Calculated properties

Within optB88-vdW//rev-vdW-DF2, the CH3C(C)CHC(CH)CH3* + O* → CH3C(C)CHC(C)CH3* + OH* step on the (0001) surface of Ru (remark: not checked against measurements) is found to have a reaction energy at infinite separation of the adsorbed species of 0.31 eV.